DFT results

compound	space group	theory	Young's modulus [GPa]
La12OCl34	Pm	r2SCAN	42